| crystal | system | theory | remark | Ta 4f7/2 binding energy (referenced to the Fermi level, calibrated to one measured line) [eV] | Ta 4f7/2 binding energy shift relative to the substrate peak [eV] |
|---|---|---|---|---|---|
| Ta(110) (clean surface) | surface Ta atom (bonded to 10 Ta, and to B of the adsorbate; level with the adsorbate-free surface's top heavy atom) beside the adsorbed product of the step BH3 → BH2* + H*, surface concentration Γ = 0.81 nm⁻² | PBEsol ΔSCF on r2SCAN+rVV10 geometries | its lab check passed, but had no case like this; the product may have lower forms | 22.01 | 0.45 |